orthorhombic BaAu2SiS4 [C2221]; r²SCAN; theoretical density 5.84 g/cm3; crystal binding energy relative to isolated atoms 4.17 eV atom⁻¹
monoclinic Ag2InGe [P21/m]; r²SCAN; theoretical density 8.26 g/cm3; energy relative to competing phases 29 meV/atom; crystal binding energy relative to isolated atoms 3.02 eV atom⁻¹; density of states at the Fermi energy 0.21 per eV per atom
orthorhombic PdPt2Au [Pmma]; r²SCAN; theoretical density 18.31 g/cm3; energy relative to competing phases 5 meV/atom; crystal binding energy relative to isolated atoms 4.77 eV atom⁻¹; density of states at the Fermi energy 1.08 per eV per atom
brannerite-type MnV2O6; r2SCAN+U; theoretical density 4.13 g/cm3; energy relative to competing phases -16 meV/atom
orthorhombic Cd3SnP2S2 [Pmc21]; r2SCAN+rVV10; theoretical density 4.81 g/cm3; energy relative to competing phases 9 meV/atom; crystal binding energy relative to isolated atoms 3.05 eV atom⁻¹
Zn3AlCrN4 [P3m1]; r²SCAN; theoretical density 5.71 g/cm3; energy relative to competing phases 125 meV/atom; crystal binding energy relative to isolated atoms 3.87 eV atom⁻¹
monoclinic BeGeW2Te6 [P21]; r2SCAN+rVV10; theoretical density 7.57 g/cm3; energy relative to competing phases 42 meV/atom; crystal binding energy relative to isolated atoms 4.11 eV atom⁻¹; density of states at the Fermi energy 0.09 per eV per atom
monoclinic Sn3SiO5 [C2]; r2SCAN+rVV10; theoretical density 5.46 g/cm3; energy relative to competing phases 43 meV/atom; crystal binding energy relative to isolated atoms 5.23 eV atom⁻¹
monoclinic SrNiC [C2/m]; r²SCAN; theoretical density 4.88 g/cm3; energy relative to competing phases 35 meV/atom; crystal binding energy relative to isolated atoms 4.81 eV atom⁻¹; density of states at the Fermi energy 0.29 per eV per atom
orthorhombic YPSe3 [Pnma]; r2SCAN+rVV10; theoretical density 4.49 g/cm3; energy relative to competing phases 126 meV/atom; crystal binding energy relative to isolated atoms 4.23 eV atom⁻¹
tetragonal AlGeBi [I4/mmm]; r2SCAN+rVV10; theoretical density 6.96 g/cm3; energy relative to competing phases 219 meV/atom; crystal binding energy relative to isolated atoms 3.23 eV atom⁻¹; density of states at the Fermi energy 0.49 per eV per atom
rhombohedral Zr3CO4 [R-3m]; r2SCAN+rVV10; theoretical density 6.28 g/cm3; crystal binding energy relative to isolated atoms 7.64 eV atom⁻¹